Calculated properties

RuCuZn2 [Fm-3m] was studied in r²SCAN, where its shear modulus equals 62 GPa and its elastic modulus equals 166 GPa.
V4SeS7 [P63mc] was studied in r2SCAN+rVV10, where its shear modulus equals 28 GPa and its elastic modulus equals 71 GPa.
Within r2SCAN+U, thortveitite-type Mn₂As₂O₇ is found to have a shear modulus of 43 GPa and an elastic modulus of 114 GPa.
Within r²SCAN, Ba3 In4 Ir4 [I4̄3m] is found to have a shear modulus of 33 GPa and an elastic modulus of 88 GPa.
calcite CaCO₃ was studied in r²SCAN, where its shear modulus equals 33 GPa and its elastic modulus equals 88 GPa. As measured, it has a shear modulus of 32 GPa (calcite) and a Young's modulus of 84.3 GPa (calcite).
Within r²SCAN, MgGaO(PO4) [C2/m] is found to have a shear modulus of 54 GPa and an elastic modulus of 135 GPa.
Cs1 O3 V1 [Pbcm] was studied in r2SCAN+rVV10, where its shear modulus equals 16 GPa and its elastic modulus equals 40 GPa.
rutile CrO₂ was studied in r2SCAN+U, where its shear modulus equals 118 GPa and its elastic modulus equals 306 GPa.
Within r²SCAN, Ni2 Sb1 Te2 Tl1 [P6₃/mmc] is found to have a shear modulus of 15 GPa and an elastic modulus of 40 GPa.
Ca1 Mg1 Si1 [Pnma] was studied in r²SCAN, where its shear modulus equals 44.2 GPa and its elastic modulus equals 104 GPa.
Within r2SCAN+rVV10, F4 Ga2 O10 S3 [Cm] is found to have a shear modulus of 18.4 GPa and an elastic modulus of 47.2 GPa.
Within r²SCAN, F2 Gd2 N1 [P3̄m1] is found to have a shear modulus of 60 GPa and an elastic modulus of 153 GPa.
Be2 Ni1 Re2 Si1 [Cmcm] (without spin polarization) was studied in r²SCAN, where its shear modulus equals 177 GPa and its elastic modulus equals 440 GPa.
Within r²SCAN, Cu3 Ir2 Os3 [P6̄m2] is found to have a shear modulus of 140 GPa and an elastic modulus of 359 GPa.
Os1 Si1 Ti1 [Pnma] (without spin polarization) was studied in r²SCAN, where its shear modulus equals 106 GPa and its elastic modulus equals 275 GPa.
Lu2Pd4ZnSn [I41/amd] was studied in GGA-PBE, where its shear modulus equals 21.7 GPa and its elastic modulus equals 61 GPa.